Q: What does r2SCAN give for C substituting for N adjacent to O substituting for N in BN (boron nitride) [F-43m, No. 216] (charge +1, C1 but nearly Cs symmetry)?
A: The mean distance from C to 3 B neighbours (for the defect's C, 96-site cell, one k-point) is 1.588 Å, the mean distance from O to 3 B neighbours (for the defect's O, 96-site cell, one k-point) is 1.628 Å and the net spin moment is 1 μB.